Within SCAN, a GaSb(110) slab (film thickness 10.8 Å) is found to have an electron affinity of 4.09 eV. In experiments on it, the electron affinity is 4.06 eV (single crystal, (110) face, photoelectric threshold minus gap).
a zinc-blende MgSe(110) slab [F-43m] (film thickness 12.6 Å) was studied in PBEsol, where its electron affinity equals 3.61 eV.
Within LDA, an ordered Na0.5Li0.5S(010) slab [C2/m] (film thickness 4.6 Å) is found to have an electron affinity of 3.46 eV.
an In3PAs2(11-20) slab [P3m1] (film thickness 4.3 Å) was studied in PBEsol, where its electron affinity equals 3.64 eV.
Within PBEsol, the (11-20) surface of CaCuP [P63/mmc] (6.0 Å film) is found to have an electron affinity of 3.65 eV.
Within PBE, an Al2BAs3(11-20) slab [P3m1] (film thickness 5.7 Å) is found to have an electron affinity of 4.37 eV.
a LiPbOI(010) slab [C2/m] (film thickness 10.1 Å) was studied in r2SCAN+rVV10, where its electron affinity equals 2.99 eV.
Within HSE06, the (11-20) surface of Be3ZnS2Te2 [R3m] (3.8 Å film) is found to have an electron affinity of 2.49 eV.
Within PBEsol, an InBNSb(11-20) slab [P3m1] (film thickness 3.6 Å) is found to have an electron affinity of 3.86 eV.
Within HSE06@PBE, a CsNa2BO3(100) slab [Pmmn] (film thickness 14.7 Å) is found to have an electron affinity of 1.79 eV.
Within PBE, a Pb4S2SeTe(11-20) slab [R3m] (film thickness 4.4 Å) is found to have an electron affinity of 3.24 eV.
The (100) surface of PbZnPF [P4/nmm] (7.9 Å film) was studied in HSE06@PBE, where its electron affinity equals 3.29 eV.